Calculated properties

crystal; symmetry; method; E_f [eV per atom]
Fe3Pd4W; I4/mmm, No. 139; r²SCAN; 0.04